Computed values

Formula; Case; Functional; Remark; Result
a-In-Ga-O (cation ratio In:Ga = 1:5); "O atom (bonded to 1 In and 2 Ga; 3.03 Å from the defect) at interstitial H (charge +1; as a hydroxyl; nearest metals Ga at 2.5 Å, Ga at 2.6 Å, In at 2.8 Å, Ga at 2.8 Å and In at 2.9 Å)"; HSE06 on r²SCAN geometries; "such values missed their lab check; a learned potential made the glass"; ¹⁷O C_Q 5.69 MHz
amorphous In-Ga-Zn oxide (In:Ga:Zn = 1:4:1); O atom (bonded to 2 In and 1 Ga at 1.86 to 2.16 Å), defect-free, quenched sample 7; r²SCAN with semicore states; "such values missed their lab check; a learned potential made the glass"; ¹⁷O C_Q 5.54 MHz
a-Ga-Zn-O (cation ratio Ga:Zn = 1:1); "O atom (bonded to 1 Ga and 2 Zn; 2.81 Å from the defect) at an O vacancy holding one H (charge -1; as H on metal; the missing O was bonded to 2 Ga and 1 Zn; nearest metals Ga at 1.9 Å, Zn at 2.1 Å, Ga at 2.6 Å, Zn at 3.0 Å and Zn at 3.1 Å)"; r²SCAN; "such values missed their lab check; a learned potential made the glass; metals trap two of the electrons"; "¹⁷O C_Q 4.02 MHz; electric field gradient asymmetry parameter 0.45"
amorphous Ga-Zn oxide (Ga:Zn = 5:1); "O atom (bonded to 2 Ga and 1 Zn; 3.89 Å from the defect) at interstitial H (charge -1; as H on metal; nearest metals Ga at 1.6 Å, Ga at 2.1 Å, Ga at 2.5 Å, Ga at 3.0 Å and Ga at 3.7 Å)"; HSE06 on r²SCAN geometries; "such values missed their lab check; a learned potential made the glass; usually not the lowest form at this charge; includes a lasting rearrangement of the glass"; ¹⁷O C_Q 4.92 MHz
a-Ga-Zn-O (cation ratio Ga:Zn = 2:1); "O atom (bonded to 3 Ga; 2.57 Å from the defect) at interstitial H (charge -1; as H on metal; nearest metals Ga at 1.6 Å, Ga at 2.0 Å, Ga at 2.5 Å, Ga at 3.1 Å and Zn at 3.4 Å)"; r²SCAN; "such values missed their lab check; a learned potential made the glass; usually not the lowest form at this charge"; "¹⁷O C_Q 5.83 MHz; electric field gradient asymmetry parameter 0.13"
amorphous In-Ga-Zn oxide (In:Ga:Zn = 3:2:1); "O atom (bonded to 1 In, 1 Ga and 1 Zn; 2.54 Å from the defect) at interstitial H (charge -1; as H on metal; nearest metals Zn at 1.8 Å, In at 1.8 Å, In at 2.7 Å, Zn at 3.3 Å and Zn at 3.3 Å)"; r²SCAN; "such values missed their lab check; a learned potential made the glass; usually not the lowest form at this charge"; "¹⁷O C_Q 5.30 MHz; electric field gradient asymmetry parameter 0.09"
a-In-Ga-O (cation ratio In:Ga = 2:1); "O atom (bonded to 1 In and 2 Ga; 2.95 Å from the defect) at an O vacancy holding two H (charge +2; as one H on metal and a hydroxyl; the missing O was bonded to 1 In and 2 Ga; nearest metals Ga at 1.8 Å, Ga at 2.0 Å, In at 2.6 Å, In at 3.3 Å and In at 3.3 Å)"; r²SCAN; "such values missed their lab check; a learned potential made the glass; includes a lasting rearrangement of the glass"; "¹⁷O C_Q 5.05 MHz; electric field gradient asymmetry parameter 0.57"
a-In-Zn-O (cation ratio In:Zn = 1:2); O atom (bonded to 4 Zn at 1.97 to 2.03 Å), defect-free, quenched sample 4; r²SCAN with semicore states; "such values missed their lab check; a learned potential made the glass"; ¹⁷O C_Q -2.28 MHz